Simulation summary

[EAM (force field)] TiW2Co (Imm2): lowest optical phonon frequency at Γ (imaginary shown as negative) = 98.01 cm⁻¹